First-principles data

Calculations on the N_O defect in amorphous InGaZnO4 (O site, original bond lengths 1.96 Å (Zn), 2.03 Å (In), 2.08 Å (In)) with HSE06 (relaxed in HSE06) (remark: a learned potential made the glass; not checked against measurements, and a related check on crystals missed; one site in one model) yield a reaction energy of filling the O vacancy (negative if favourable) (from ½N2, charge 0 when empty and -1 when filled, Fermi level at the conduction band minimum) of 1.20 eV and a reaction energy of filling the O vacancy (negative if favourable) (from ½N2, charge +2 when empty and -1 when filled, Fermi level at the conduction band minimum) of 1.01 eV.